DFT results

| formula | case | method | remark | Hill-averaged bulk modulus [GPa] | shear modulus (Voigt–Reuss–Hill average) [GPa] |
|---|---|---|---|---|---|
| polar orthorhombic (Pca21) ZrO2 with Y on 9.38% of the cation sites and V on 9.38% of the cation sites | stress-free, one quasi-random Zr26Y3V3O64 cell | r2SCAN meta-GGA | not checked against measurements; the polar phase is strongly distorted; uncertain, as one strain is very soft | 153 | 47 |
| polar orthorhombic (Pca2_1) Hf0.5Zr0.5O2, Al on 3.12% of cation sites, Sc on 3.12% of cation sites, compensating O vacancies on 1.56% of O sites | cell and ions relaxed to zero stress, single Hf15Zr15AlScO63 SQS cell | r2SCAN meta-GGA | not checked against measurements | 199 | 100 |
| polar orthorhombic (Pca2_1) HfO2, Y on 6.25% of cation sites, Sc on 6.25% of cation sites, compensating O vacancies on 3.12% of O sites | cell and ions relaxed to zero stress, single Hf28Y2Sc2O62 SQS cell | DFT-LDA | not checked against measurements | 227 | 102 |
| polar orthorhombic (Pca21) Hf0.5Zr0.5O2 with La on 6.25% of the cation sites, Ti on 3.12% of the cation sites and compensating vacancies on 1.56% of the O sites | stress-free, one quasi-random Zr15Hf14La2TiO63 cell | HSE06 hybrid DFT | not checked against measurements | 174 | 93 |
| polar orthorhombic (Pca21) Hf0.5Zr0.5O2 with N on 1.56% of the anion sites and F on 1.56% of the anion sites | cell and ions relaxed to zero stress, single Hf16Zr16O62NF SQS cell | r2SCAN meta-GGA | not checked against measurements | 215 | 111 |
| polar o-HfO2 (Pca2_1) with a cation sublattice that is 6.25% Mo and 3.12% vacant, the vacancies compensating the Mo | cell and ions relaxed to zero stress, single Hf29Mo2O64 SQS cell | HSE06 hybrid DFT | not checked against measurements | 158 | 97 |
| polar orthorhombic (Pca21) ZrO2 with Sb on 12.5% of the cation sites and compensating vacancies on 3.12% of the O sites | cell and ions relaxed to zero stress, single Zr28Sb4O62 SQS cell | DFT-LDA | not checked against measurements; uncertain, as one strain is very soft | 188 | 86 |
| polar orthorhombic (Pca21) HfO2 with Ni on 9.38% of the cation sites and compensating vacancies on 4.69% of the O sites | stress-free, one quasi-random Hf29Ni3O61 cell | HSE06 hybrid DFT | not checked against measurements | 195 | 89 |
| polar orthorhombic (Pca21) Hf0.5Zr0.5O2 with Er on 12.5% of the cation sites and compensating vacancies on 3.12% of the O sites | cell and ions relaxed to zero stress, single Hf14Zr14Er4O62 SQS cell | r2SCAN meta-GGA | not checked against measurements | 203 | 90 |
| monoclinic (P21/c) HfO2 with V on 3.12% of the cation sites and N on 1.56% of the anion sites | stress-free, one quasi-random Hf31VO63N cell | r2SCAN+rVV10 | not checked against measurements | 188 | 101 |
| polar orthorhombic Hf0.5Zr0.5O2 (space group 29) with a cation-site Ti fraction of 6.25% | cell and ions relaxed to zero stress, single Hf15Zr15Ti2O64 SQS cell | DFT-LDA | not checked against measurements | 223 | 113 |
| polar orthorhombic Hf0.5Zr0.5O2 (space group 29) with a cation-site Ge fraction of 6.25% | cell and ions relaxed to zero stress, single Hf15Zr15Ge2O64 SQS cell | HSE06 hybrid DFT | not checked against measurements; uncertain, as one strain is very soft | 176 | 89 |
| polar orthorhombic HfO2 (space group 29) with a cation-site Ti fraction of 25% | cell and ions relaxed to zero stress, single Hf24Ti8O64 SQS cell | r2SCAN+rVV10 | not checked against measurements | 169 | 105 |
| Gd,Si-codoped t-ZrO2 (P42/nmc) with 12.5% Gd and 6.25% Si on the cation sublattice and 3.12% of O sites vacant for charge compensation | cell and ions relaxed to zero stress, single Zr26Gd4Si2O62 SQS cell | r2SCAN+rVV10 | not checked against measurements; the tetragonal cell is distorted, and is tetragonal only on average | 203 | 55 |
| polar orthorhombic Hf0.25Zr0.75O2 (space group 29) with a cation-site Ce fraction of 6.25% | cell and ions relaxed to zero stress, single Zr23Hf7Ce2O64 SQS cell | DFT (PBEsol) | not checked against measurements | 208 | 101 |
| polar o-ZrO2 (Pca2_1) with a cation sublattice that is 12.5% Nb and 3.12% vacant, the vacancies compensating the Nb | cell and ions relaxed to zero stress, single Zr27Nb4O64 SQS cell | DFT-LDA | not checked against measurements | 203 | 101 |
| polar orthorhombic (Pca21) ZrO2 with Dy on 18.8% of the cation sites and compensating vacancies on 4.69% of the O sites | cell and ions relaxed to zero stress, single Zr26Dy6O61 SQS cell | r2SCAN+rVV10 | not checked against measurements; the polar phase is strongly distorted; a more distorted form of the stress-free polar phase is lower | 197 | 81 |
| polar orthorhombic (Pca21) HfO2 with Yb on 12.5% of the cation sites and compensating vacancies on 3.12% of the O sites | cell and ions relaxed to zero stress, single Hf28Yb4O62 SQS cell | r2SCAN+rVV10 | not checked against measurements | 216 | 95 |
| polar orthorhombic (Pca2_1) HfO2, La on 12.5% of cation sites, Ce on 6.25% of cation sites, compensating O vacancies on 3.12% of O sites | cell and ions relaxed to zero stress, single Hf26La4Ce2O62 SQS cell | r2SCAN meta-GGA | not checked against measurements; the polar phase is strongly distorted | 194 | 88 |
| polar orthorhombic (Pca2_1) Hf0.5Zr0.5O2, Y on 3.12% of cation sites, Sc on 3.12% of cation sites, compensating O vacancies on 1.56% of O sites | cell and ions relaxed to zero stress, single Hf15Zr15YScO63 SQS cell | DFT (PBEsol) | not checked against measurements | 210 | 101 |
| polar orthorhombic (Pca21) HfO2 with Lu on 18.8% of the cation sites and compensating vacancies on 4.69% of the O sites | cell and ions relaxed to zero stress, single Hf26Lu6O61 SQS cell | DFT (PBEsol) | not checked against measurements; the polar phase is strongly distorted; a more distorted form of the stress-free polar phase is lower | 201 | 83 |
| polar orthorhombic (Pca21) ZrO2 with Sm on 6.25% of the cation sites and compensating vacancies on 1.56% of the O sites | cell and ions relaxed to zero stress, single Zr30Sm2O63 SQS cell | r2SCAN meta-GGA | not checked against measurements | 195 | 96 |
| polar orthorhombic (Pca21) Hf0.5Zr0.5O2 with Ti on 3.12% of the cation sites | stress-free, one quasi-random Zr16Hf15TiO64 cell | DFT (PBEsol) | not checked against measurements | 205 | 106 |
| Dy-doped, O-deficient tetragonal ZrO2 (P42/nmc) with Dy on 12.5% of cation sites and compensating vacancies on 3.12% of O sites | cell and ions relaxed to zero stress, single Zr28Dy4O62 SQS cell | r2SCAN+rVV10 | not checked against measurements | 189 | 64 |
| polar orthorhombic (Pca21) ZrO2 with Cr on 18.8% of the cation sites and compensating vacancies on 4.69% of the O sites | stress-free, one quasi-random Zr26Cr6O61 cell | r2SCAN meta-GGA | not checked against measurements; the polar phase is strongly distorted | 164 | 75 |
| polar Pca2₁ phase of ZrO2 with 6.25 cat.% Ba and 6.25 cat.% W | cell and ions relaxed to zero stress, single Zr28Ba2W2O64 SQS cell | r2SCAN+rVV10 | not checked against measurements; uncertain, as one strain is very soft | 159 | 76 |
| polar orthorhombic (Pca21) HfO2 with La on 6.25% of the cation sites, Ce on 3.12% of the cation sites and compensating vacancies on 1.56% of the O sites | stress-free, one quasi-random Hf29La2CeO63 cell | r2SCAN meta-GGA | not checked against measurements | 201 | 101 |
| polar orthorhombic (Pca21) Hf0.5Zr0.5O2 with Sr on 9.38% of the cation sites and compensating vacancies on 4.69% of the O sites | cell and ions relaxed to zero stress, single Zr15Hf14Sr3O61 SQS cell | r2SCAN meta-GGA | not checked against measurements | 186 | 81 |
| polar orthorhombic (Pca21) Hf0.5Zr0.5O2 with Sc on 12.5% of the cation sites and compensating vacancies on 3.12% of the O sites | cell and ions relaxed to zero stress, single Hf14Zr14Sc4O62 SQS cell | HSE06 hybrid DFT | not checked against measurements | 199 | 90 |
| P21/c HfO2 with 3.12% of the cations replaced by Ca and 6.25% by Nb | cell and ions relaxed to zero stress, single Hf29Nb2CaO64 SQS cell | r2SCAN+rVV10 | not checked against measurements | 184 | 101 |
| polar orthorhombic (Pca21) HfO2 with Gd on 6.25% of the cation sites and Nb on 6.25% of the cation sites | stress-free, one quasi-random Hf28Gd2Nb2O64 cell | r2SCAN+rVV10 | not checked against measurements | 219 | 114 |
| polar Pca2₁ phase of ZrO2 with 6.25 cat.% Gd and 6.25 cat.% Ta | cell and ions relaxed to zero stress, single Zr28Gd2Ta2O64 SQS cell | DFT (PBEsol) | not checked against measurements | 203 | 100 |